DFT results

Within PBEsol on HSE06 geometries, a defect pair of Mn incorporated on the Ga sublattice and the Li interstitial in wurtzite GaN (P6₃mc, #186) (charge 0, spin 5/2, about Cs symmetry, nucleus: Ga with 4 N at 1.90 to 1.96 Å, 3.09 Å from the atom with the most spin, mean of 2 alike) (remark: the isotropic part lacks core polarization) is found to have an A_iso(⁶⁹Ga) of 14.5 MHz and an axial hyperfine coupling constant b of ⁶⁹Ga (with A∥ = a + 2b) of 0.79 MHz.